An O atom (bonded to 2 In and 2 Zn; 2.67 Å from the defect) at an O vacancy (charge +2; the missing O was bonded to 4 In; nearest metals In at 2.2 Å, In at 2.5 Å, In at 2.6 Å, In at 2.6 Å and Zn at 2.9 Å) in amorphous indium-zinc oxide (1:3 In:Zn) was studied in r²SCAN (remark: such values missed their lab check; a learned potential made the glass), where its ¹⁷O quadrupole coupling constant (C_Q) equals 4.11 MHz and its asymmetry ηQ of the quadrupole coupling tensor equals 0.64.
Within HSE06 on r²SCAN geometries, an In atom (bonded to 5 O; 2.78 Å from the defect) at an O vacancy holding one H (charge -1; as H on metal; the missing O was bonded to 1 In, 1 Ga and 1 Zn; nearest metals Zn at 1.8 Å, In at 1.8 Å, In at 2.8 Å, In at 2.9 Å and Ga at 3.1 Å) in amorphous In-Ga-Zn oxide (In:Ga:Zn = 4:2:3) (remark: such values missed their lab check, which had only other elements; a learned potential made the glass; metals trap two of the electrons, and in HSE06 such forms are almost never as stable as charge +1) is found to have a nuclear quadrupole interaction constant C_Q(¹¹⁵In) of 371 MHz.
the reaction NbCl5(g) + 13/4 SiH2Cl2(g) → NbSi2(s) + 5/4 SiCl4(g) + 13/2 HCl(g) was studied in optB88-vdW//rev-vdW-DF2 (remark: this method missed its lab check, putting depositions too far uphill), where its reaction energy from total electronic energies equals 3.53 eV, its ΔG at 200 °C with each gas at 1 bar equals 1.60 eV, its ΔG at 300 °C with each gas at 1 bar equals 1.22 eV and its ΔG at 400 °C with each gas at 1 bar equals 0.84 eV.
Within GGA-PBEsol, trigonal In3Pd2 in P-3m1 (remark: not checked against measurements) is found to have a ρ₀λ product along a (constant mean free path approximation) of 13.0 ×10⁻¹⁶ Ω m², a ρ₀λ product along c (constant mean free path approximation) of 19.2 ×10⁻¹⁶ Ω m² and an orientation-averaged ρ₀λ figure of merit in the constant-mean-free-path approximation of 14.6 ×10⁻¹⁶ Ω m².
An O atom (bonded to 2 In, 1 Ga and 1 Zn; 3.59 Å from the defect) at an O vacancy holding two H (charge 0; as two H on metals; the missing O was bonded to 3 In and 1 Zn; nearest metals In at 2.0 Å, In at 2.2 Å, In at 2.3 Å, Zn at 3.1 Å and Ga at 3.6 Å) in amorphous In-Ga-Zn oxide (In:Ga:Zn = 2:1:1) was studied in HSE06 on r²SCAN geometries (remark: such values missed their lab check; a learned potential made the glass), where its ¹⁷O quadrupole coupling constant (C_Q) equals -1.31 MHz.
oxygen vacancy in amorphous In–Zn–O (In:Zn = 5:1) (model 7 (174 atoms/cell)) was studied in HSE06 (relaxed in HSE06) + transition-state theory with r²SCAN prefactors (remark: a learned potential made the glass; not checked against measurements; the highest saddle's energy is only estimated; corrected for the glass's own relaxation), where its Ea of defect diffusion in charge state +2, 100–400 °C equals 0.92 eV and its log10 D0 (cm²/s), q = +2, 100–400 °C equals -1.2.
Within ωB97M-V/SMD//B3LYP-D4, Si(OSiH3)2(OH)-OSiH3 (SiO2 cluster model) + HF + H3O⁺ at TS1 of aqueous Si-O bond cleavage (3 further explicit waters, etchant at 1 mol/L, its parts already together, associative path; at this point: Si-F forms and H transfer) is found to have a Wiberg bond index (WBI) for the Si-O bond to the departing group of 0.71, an IAO charge on the central Si atom of 1.90 e, a q_IAO(leaving O) of -1.01 e and a bond order (Wiberg) of the nascent Si–F bond of 0.26.
ZrH2F⁺ formation from gas-phase ZrH2F2 (e⁻ + ZrH2F2 → ZrH2F⁺ + F + 2e⁻) was studied in PBE0-D3(BJ)//ωB97X-D3(BJ) (remark: not checked against measurements), where its thermochemical onset at 0 K equals 14.31 eV.
A surface Hf atom (bonded to F and 5 O, and to O of the adsorbate; 3.3 Å below the adsorbate-free surface's top heavy atom) beside reacted acetic acid (split into C2H3O2 (on Hf) and H (on O)) on a-HfO2 (6.7 F/nm²) (at a coverage of 0.84/nm²) was studied in PBEsol ΔSCF on r²SCAN+rVV10 geometries (remark: its lab check passed, but had no case like this; one small patch, and a learned potential made the glass; the surface is metastable, as it has a lower form; its calibration, in a metal, may not carry over; other products may be lower; less sure for a transition metal in a compound), where its EB(Hf 4f7/2) (adsorbate-free surface E_vac = 0, calibrated to one experimental line) equals 21.80 eV.
the gas-phase reaction Y(OEt)3 → Y(OH)(OEt)2 + C2H4 was studied in ωB97M(2)//PBE0-D3(BJ) (remark: not checked against measurements), where its ΔH‡ (298 K), one step equals 279.0 kJ mol⁻¹.
Within r²SCAN+rVV10, SiH2(NMe2)2 adsorbed on bare RuAl(110) (coverage 1.00 × 10¹⁴ cm⁻², molecular state) (remark: at best metastable, as a reacted form is lower in r2SCAN+rVV10) is found to have a minimum Si-Ru distance between adsorbate Si and surface Ru of 2.62 Å, a minimum N-Ru distance between adsorbate N and surface Ru of 2.17 Å, a largest adsorption-induced change in Si-N bond length of 0.191 Å and a largest adsorption-induced change in C-N bond length of 0.018 Å.
a polar o-phase (Pca21) Hf0.5Zr0.5O2 (001) film with 6 layers of metal ions and vacuum on both sides (polar axis along c, alternating Hf and Zr planes, 1 NH2⁻ adsorbed on the positive surface and 1 H⁺ on the negative surface per 26 Å² cell) was studied in HSE06 on r²SCAN+rVV10 geometries (remark: not checked against measurements; sensitive to the arrangement of H; the k-mesh can miss a band edge), where its ionization energy at the positive polar face equals 5.88 eV, its IP (P⁻ surface) equals 7.09 eV, its electron affinity of the positive polar surface equals 1.18 eV, its electron affinity (EA) on the face with negative polarisation charge equals 2.39 eV and its calculated bandgap (counting any surface states) equals 4.70 eV.
a near-interface Ge vacancy in a pseudomorphic Si0.5Ge0.5/Si(001) heterostructure (in the Si0.5Ge0.5, 3.5 Å away from interface 1, site bonded to 2 germanium and 2 silicon atoms) was studied in HSE (remark: one site in one model), where its net spin moment, q = 0 equals 0.00 μB and its nearest Si–Si spacing across the vacancy for q = 0 equals 2.88 Å.
diffusion of the Ir vacancy along the Σ3 (111)[1-10] symmetric tilt grain boundary in CsCl-type IrAl was studied in r²SCAN (remark: not checked against measurements), where its defect formation energy at the boundary minus that of the same defect in bulk IrAl equals 1.22 eV.
Within HSE06 on r²SCAN geometries (VASP), interstitial He at the extrinsic stacking fault on (111) in Si in Fd-3m (charge 0) (remark: not checked against measurements) is found to have an E_seg at the lowest-energy site in or beside the fault (negative means bound) of -0.318 eV.
Within HSE, oxygen vacancy in amorphous In–Ga–Zn–O (In:Ga:Zn = 1:1:4) (model 5 (156 atoms/cell)) (remark: a learned potential made the glass; not checked against measurements; the RPA puts such levels lower in energy; corrected for the glass's own relaxation) is found to have a +2/0 transition level depth below the conduction band edge, from the global-minimum site of each charge state of -0.11 eV.
Bi on C's site in 3C-SiC in F-43m (charge +1, no free-carrier scattering) was studied in HSE06 (partly with r²SCAN force constants) + T-matrix and Boltzmann transport (remark: the same calculation in r2SCAN missed its lab check on dopants that give free carriers; the defect's scattering is probably a little low), where its defect concentration nd that lowers κL by 10% at 300 K equals 1.8e+18 per cm³ and its defect concentration nd that lowers κL by 50% at 300 K equals 2.9e+19 per cm³.
AsH3 adsorbed on bare amorphous InGaZnO4 (coverage 0.86 per nm², intact) was studied in rev-vdW-DF2//r²SCAN+rVV10 (remark: not checked against measurements; one small patch, and a learned potential made the glass), where its electronic adsorption energy ΔE_ads, exothermic negative equals -0.83 eV.
The reaction triazole → C2H3N3* (with its ring open; triazole = 1,2,4-triazole) on clean TiN (100) facet (surface cell area 1.16 nm²) was studied in RPBE//r²SCAN+rVV10 (remark: r2SCAN+rVV10 missed its lab check on barriers), where its ETS relative to the separated reactants equals 1.21 eV.
Within HSE06 on r²SCAN geometries, an O atom (bonded to 2 In, 1 Ga and 1 Zn; 3.84 Å from the defect) at interstitial H (charge -1; as a hydroxyl; nearest metals Ga at 2.4 Å, Zn at 2.6 Å, In at 2.7 Å, Ga at 2.8 Å and In at 2.9 Å) in amorphous indium gallium zinc oxide with an atomic ratio of In:Ga:Zn = 3:2:1 (remark: such values missed their lab check; a learned potential made the glass; it may ionize in a larger cell; metals trap two of the electrons, and in HSE06 such forms are almost never as stable as charge +1) is found to have a ¹⁷O quadrupole coupling constant (C_Q) of -1.68 MHz.
An O atom (bonded to 1 In, 1 Ga and 1 Zn; 3.43 Å from the defect) at interstitial H (charge -1; as a hydroxyl; nearest metals Ga at 2.5 Å, Ga at 2.6 Å, Ga at 2.6 Å, In at 2.9 Å and In at 2.9 Å) in amorphous indium gallium zinc oxide with an atomic ratio of In:Ga:Zn = 2:3:1 was studied in r²SCAN (remark: not checked against measurements; a learned potential made the glass; it may ionize in a larger cell; metals trap two of the electrons, and in HSE06 such forms are almost never as stable as charge +1; without the cell's charged background, about 0.2 eV higher per unit of positive charge; with the core hole its sign may differ), where its initial-state chemical shift of the O 1s binding energy from its mean in the defect-free film equals -0.32 eV and its ΔEB(O 1s, initial state) with respect to the same site in the defect-free cell equals -0.07 eV.
Within HISS, a Si dangling bond (backed by three Si, a centre of the Pb family) near the interface of Si2N2O/Si(001) (0.8 Å into the Si from interface 1, total charge 0, reaction: Si• + H2O → Si-OH + H) (remark: one path at one site in one model; the bonds that change differ from those named; the released atom ends up bonded, not free; not checked against measurements) is found to have an apparent activation energy relative to the separated neutral dangling bond and gas-phase H2O of 1.23 eV.
Within r²SCAN-D4//ωB97X-D3(BJ), the gas-phase reaction MoOF4 + Si(OOH)(OSiH3)3 → MoO(OOSi(OSiH3)3)F3 + HF (second reactant: a molecular model of a hydroperoxide; surface modeled: silica) (remark: not checked against measurements; the new group bends back onto the metal, which a surface may not allow) is found to have an enthalpy of reaction at 298 K of 3.0 kJ mol⁻¹.
Within r²SCAN with half a core hole, an O atom (neighbours Ga at 1.84 Å (which has 4 O), In at 2.21 Å (6 O), In at 2.36 Å (5 O)) in amorphous In-Ga-Zn oxide (In:Ga:Zn = 5:1:6) (defect-free, quenched sample 3, 1 eV broadening, energy scale calibrated to ZnO's measured peak) (remark: such values missed their lab check; a learned potential made the glass) is found to have a photon energy at which the O K-edge absorption cross section first reaches 0.25 Mb of 531.40 eV, a centre of gravity of the oxygen K-edge X-ray absorption spectrum over 528–548 eV of 538.19 eV, an E_peak (O K-edge XAS, peak 1 of 3) of 533.2 eV, an E_peak (O K-edge XAS, 2nd of 3 peaks) of 536.8 eV and an O K-edge photoabsorption peak location (no. 3 of 3) of 540.0 eV.